Computed values

Zr₆RuRh (I4/mmm, #139) by r2SCAN → elastic constant C33 163.5 GPa, elastic constant C44 60.01 GPa, νH 0.321, longitudinal wave velocity of the polycrystalline aggregate 4.932 km/s, transverse elastic wave velocity in the polycrystal 2.531 km/s, Debye temperature (elastic) 310.1 K
Ta₅W₄Al (P4/mmm, #123) by PBEsol → elastic constant C33 368.7 GPa, elastic constant C44 82.54 GPa, νH 0.333, longitudinal wave velocity of the polycrystalline aggregate 4.616 km/s, transverse elastic wave velocity in the polycrystal 2.310 km/s, Debye temperature (elastic) 303.0 K
Ta2Pt2AlIn (P-4m2) by PBEsol → elastic constant C33 266.9 GPa, elastic constant C44 90.09 GPa, νH 0.313, longitudinal wave velocity of the polycrystalline aggregate 4.697 km/s, transverse elastic wave velocity in the polycrystal 2.449 km/s, Debye temperature (elastic) 306.1 K
Nb3Ru4Zn (R-3m) by PBEsol → elastic constant C33 387.4 GPa, elastic constant C44 89.68 GPa, νH 0.331, longitudinal wave velocity of the polycrystalline aggregate 6.002 km/s, transverse elastic wave velocity in the polycrystal 3.018 km/s, Debye temperature (elastic) 409.8 K